According to GGA-PBEsol, Na$_3$Co(BO$_3$)$_2$ in P$\bar{1}$, #2 has a formation energy from the elements of -1.87 eV atom⁻¹.

According to r²SCAN, LiSr$_2$Nb$_3$O$_{10}$ in I$\bar{4}$m2, #119 has a formation energy from the elements of -3.04 eV atom⁻¹.

Measurements on BeCO3 (phase not stated) find a formation enthalpy of -245 kcal/mol, or -2.12 eV/atom (298.15 K). According to r²SCAN+rVV10, beryllium carbonate in P3$_1$21, #152 has a formation energy from the elements of -2.07 eV atom⁻¹.

According to r²SCAN, TcMnAs in Ama2, #40 has a formation energy from the elements of -0.30 eV atom⁻¹.

According to r²SCAN+rVV10, Na2TcI6 in C2/m has a formation energy from the elements of -0.70 eV atom⁻¹.

According to r²SCAN+D3, Na$_7$Bi$_3$O$_{10}$ in C2/m, #12 has a formation energy from the elements of -1.54 eV atom⁻¹.

According to GGA-PBE, double perovskite Sr₂CrRuO₆ in Fm3̄m, #225 has a formation energy from the elements of -2.11 eV atom⁻¹.

At the r²SCAN+rVV10 level, LaSeBr in Pbca, #61 shows a formation energy from the elements of -2.31 eV atom⁻¹.

At the r²SCAN level, Na2Pb2Si2O9 in Cmcm shows a formation energy from the elements of -1.93 eV atom⁻¹.

At the r²SCAN level, Zr$_2$V$_3$Si$_3$B in Cmcm, #63 shows a formation energy from the elements of -0.72 eV atom⁻¹.

According to GGA-PBE, strontium tantalum oxynitride in P4/mbm, #127 has a formation energy from the elements of -2.34 eV atom⁻¹.

At the r²SCAN+rVV10 level, cesium calcium iodide in P6$_3$/mmc, #194 shows a formation energy from the elements of -1.83 eV atom⁻¹.

According to HSE, RbIO3 in R3m has a formation energy from the elements of -0.86 eV atom⁻¹.

Measurements on BiCuS2 (Pnma) find a formation enthalpy of -138.2 kJ/mol (298 K, EMF). At the r²SCAN level, BiCuS2 in Pnma shows a formation energy from the elements of -0.36 eV atom⁻¹.

At the GGA-PBE level, ZrW$_8$Al in R3m, #160 shows a formation energy from the elements of 0.02 eV atom⁻¹.

According to r²SCAN+U, CeZrF7 in P21 has a formation energy from the elements of -4.22 eV atom⁻¹.

At the r²SCAN level, Na$_3$Ag$_2$Cu(CN)$_6$ in C2/m, #12 shows a formation energy from the elements of -0.03 eV atom⁻¹.

At the r²SCAN level, Lu$_3$NiAl$_5$ in P$\bar{6}$2m, #189 shows a formation energy from the elements of -0.59 eV atom⁻¹.

At the r²SCAN level, Mn4Ni4H in I4/mmm shows a formation energy from the elements of -0.24 eV atom⁻¹.

At the r²SCAN+rVV10 level, PbGeTe3 in P21/c shows a formation energy from the elements of -0.15 eV atom⁻¹.

At the r²SCAN level, MgP$_2$ in P2$_1$/c, #14 shows a formation energy from the elements of -0.45 eV atom⁻¹.

At the GGA-PBE level, DySF in Pnma shows a formation energy from the elements of -3.00 eV atom⁻¹.

At the GGA-PBE level, LaIr$_2$P$_2$ in C2, #5 shows a formation energy from the elements of -1.03 eV atom⁻¹.

According to r²SCAN, BeGaReO$_6$ in P2$_1$, #4 has a formation energy from the elements of -2.04 eV atom⁻¹.

According to r²SCAN, RbGaH$_2$ in Cmcm, #63 has a formation energy from the elements of -0.30 eV atom⁻¹.

At the r²SCANh level, NaZnP in P4/nmm, #129 shows a formation energy from the elements of -0.55 eV atom⁻¹.

According to r²SCAN, Ta4Co2N in Fd-3m has a formation energy from the elements of -0.59 eV atom⁻¹.

According to r²SCAN, NdZnSbO in P4/nmm, #129 has a formation energy from the elements of -1.86 eV atom⁻¹.

At the r²SCAN level, ZrTeO4 in P2/c shows a formation energy from the elements of -2.23 eV atom⁻¹.

At the r²SCAN level, K$_3$NiOTe in P2$_1$, #4 shows a formation energy from the elements of -1.13 eV atom⁻¹.

Measurements on FeSO4·H2O (C2/c) find a formation enthalpy of -297.3 kcal/mol for FeSO4(H2O) (szomolnokite). According to r²SCAN+U, szomolnokite (FeSO$_4$·H$_2$O) has a formation energy from the elements of -1.48 eV atom⁻¹.

In the lab, TlAgS (phase not stated) shows a formation enthalpy of -73.3 kJ/mol (298 K, EMF). According to optB86b-vdW, TlAgS in P2$_1$/m, #11 has a formation energy from the elements of -0.20 eV atom⁻¹.